First-principles data

Formula; Space group; System; Method; Result
CsRbCa2HfNb2O10; Pmc21; -; DFT-r2SCAN; "equilibrium crystal shape (ECS) flatness 7.57; Wulff area fraction of the main facet family 83 %; mean specific surface energy of the Wulff polyhedron 0.22 J/m2"
triclinic Cu14Hg6In14BPS34; P1; -; r2SCANh; net magnetization 0.0 μ_B/atom
tetragonal Hf6Ti4Ta2Pd16C; P4/mmm; non-spin-polarized; DFT-r2SCAN; heat of formation -0.7 eV/atom
monoclinic AgGa11O12F12; C2; -; DFT-r2SCAN; heat of formation -2.3 eV/atom